DFT results

Compound & System & Functional & Remark & IR intensity increase ΔI per cell, as one line of the same peak height [km/mol] \\
\hline
otherwise hydrogen-saturated 2×1 silicon (001) surface & gain peak (mostly the symmetric Si-H stretch of SiH3 bonded to Ge) in the infrared difference spectrum (after less before, reacting groups only, field normal to the surface, 20 cm-1 line width) of the step SiH4(g) → SiH3* + H* (at the two atoms of one dimer (bare Si and bare Ge)), 2.4 nm² cell & r²SCAN+rVV10 & not checked against measurements; this method's intensities are noisy on Si and Ge, and weak ones by twofold or more; the product may have lower forms & 29 \\
amorphous SiO$_{2}$ with 4.1 OH/nm² & gain peak (mostly the antisymmetric C-H stretch of CH3 bonded to C) in the infrared difference spectrum (after less before, reacting groups only, field normal to the surface, 20 cm-1 line width) of the step O-H* + Hf(NEtMe)4 → O-Hf(NEtMe)3* + HNEtMe, 1.5 nm² cell & r²SCAN+rVV10 & not checked against measurements; one small patch, and a learned potential made the glass; the product may have lower forms & 27 \\
hydroxylated (0001) surface of α-Al$_{2}$O$_{3}$ at a bridging OH coverage of 15.3 nm⁻² & gain peak (mostly the O-H stretch of weakly hydrogen-bonded OH bonded to two Al) in the infrared difference spectrum (after less before, reacting groups only, field normal to the surface, 20 cm-1 line width) of the step O-H* + O-HfCl3* → (O)2HfCl2* + HCl (earlier: HfCl4 binds at O-H and loses Cl as HCl), 1.4 nm² cell & r²SCAN+rVV10 & not checked against measurements; the product may have lower forms & 88 \\